{"compound": "Cl-for-Si substitution at the fluorite NiSi2 Σ3 (111)[1-10] STGB", "system": "area per solute atom of 0.88 nm²", "method": "DFT-r2SCAN", "remark": "not checked against measurements", "segregation energy from a substitutional site in bulk NiSi2 (negative if bound) (most stable site) [eV]": -2.11}